Calculated properties

crystal  space group  case  theory  remark  result
Sc5Fe  C2/m  (100) surface, 10.2 Å film  r²SCAN  -  DOS within ~0.2 eV of EF 1.103 states/eV per atom
TmSeO3Cl  Pnma  -  TM  -  magnetization M 0.3 μB per atom
Mg5Sc4  I4/mmm  neutral Mg vacancy (next to 6 Mg and 6 Sc), 27-atom cell  HISS  doubtful: the average over energy may be far from the value at the Fermi level itself, and can even change the other way  DOS within ~0.4 eV of EF 0.641 states/eV per atom
ZrPd6Ga  P4/mmm  Ag incorporated on the Pd sublattice (next to 2 Ga, 8 Pd and 2 Zr), 1 out of 24  GGA-PBEsol  doubtful  DOS within ~0.4 eV of EF 0.382 states/eV per atom
GaSb  -  (100) film, about 14 Å thick, with As for the outermost Sb  vdW-DF3-opt1  -  DOS within ~0.2 eV of EF 0.366 states/eV per atom
NbNiTe5  Cmcm  2D sheet, 1L  r2SCAN+D3(BJ)  -  average nearest-neighbor distance 2.646 Å; z_max − z_min of the atomic positions 4.439 Å; unit cell dimension a 3.690 Å; length of lattice vector b 14.97 Å
Ta4NbW(110) surface  P4/mmm  film thickness 9.2 Å  r²SCAN  -  work function Φ 4.8 eV
NbAs2  C2/m  Cr substituting for Nb, 10% Cr  HSE  doubtful: the moment doesn't fit the electron count, so bands are partly filled on this k-mesh  calculated HOMO-LUMO energy gap ΔEHL 0.000 eV; net spin magnetisation per cell 1.244 μ_B; largest local spin magnetic moment μ_spin 2.998 μ_B
PdCd  P4/mmm  neutral Pd vacancy, 32-atom cell, Pd-rich  GGA-PBEsol  -  defect formation energy 1.3 eV
Ag3GaBi3S8  R-3m  neutral O interstitial, 30-atom cell, from the pure elements  r²SCAN  -  defect formation energy -0.6 eV
PdNiP(100) surface  P4/nmm  film thickness 10.7 Å  MACE-MPA-0 (machine-learned potential)  -  surface energy σ 0.9 J m⁻²
T′-La2CuO4  I4/mmm  Nb incorporated on the La sublattice, 1 out of 10  HSE  -  DOS within ~0.4 eV of EF 0.072 states/eV per atom
ordered GeS0.4Se0.2Te0.4  P1  neutral Ge vacancy (site 4 of 5), supercell size: 50 atoms, reference: pure elements  HSE  doubtful: it includes the strain energy of another functional's geometry  defect formation energy -0.2 eV
LaCu2F6(110) surface  C2/m  film thickness 7.4 Å  r2SCAN+D4  -  surface energy σ 0.4 J m⁻²
ordered Mo1.5W0.5S3  Pm  -  GGA-PBEsol  -  cell volume per atom 16 Å3/atom
Sc2O  I41/amd  (101) surface, 11.9 Å film  GGA-PBEsol  -  DOS within ~0.2 eV of EF 0.965 states/eV per atom